Calculated properties

| formula | space group | case | functional | remark | solute-vacancy binding energy (positive if they attract) [eV] |
|---|---|---|---|---|---|
| Pd2Si | P-62m, hexagonal | titanium diffusion by exchange with a vacancy, replacing palladium, with a palladium-site vacancy as its partner | PBEsol on r2SCAN geometries | not checked against measurements | 0.11 |